At the r2SCAN level, LiBaAgS2 [Cmme] shows a formation energy of -1.42 eV/atom.
According to r2SCAN, CsBF4 [Pnma] has a formation energy of -3.26 eV/atom. When it is measured, the formation enthalpy is -1887.8 kJ/mol (298 K).
According to r2SCAN, Cu3Al14S24 [Cm] has a formation energy of -1.07 eV/atom.
According to r2SCAN, La2Zn4GaGe3 [P-4m2] has a formation energy of -0.54 eV/atom.
At the r2SCAN level, MnNi12Cu3 [P4/mmm] shows a formation energy of -0.01 eV/atom.
At the r²SCAN+rVV10 level, Rb3HgGe2Br9 [P-3m1] shows a formation energy of -1.14 eV/atom.
At the r2SCAN level, TiFe6Si5 [Immm] shows a formation energy of -0.37 eV/atom.
At the r²SCAN+U+rVV10 level, CaMnCl4 [P2/m] shows a formation energy of -2.15 eV/atom.
According to r²SCAN+rVV10, PbCdCl4 [C2/m] has a formation energy of -1.39 eV/atom.
At the r2SCAN level, Ba2Ag4ZnIn3 [P-4m2] shows a formation energy of -0.30 eV/atom.
At the r2SCAN level, Ca2Ni2GaC [Immm] shows a formation energy of -0.37 eV/atom.
At the r2SCAN level, WNiRhPt [I-4m2] shows a formation energy of -0.25 eV/atom.
At the r2SCAN level, ErBi2O4Cl [P4/mmm] shows a formation energy of -2.26 eV/atom.
According to r2SCAN, Ca2RhTiO6 [P2_1/c] has a formation energy of -2.66 eV/atom.
At the r2SCAN level, TaNi5Al4 [P4/mmm] shows a formation energy of -0.58 eV/atom.
At the r²SCAN+U level, MgInCrO4 [P4122] shows a formation energy of -2.40 eV/atom.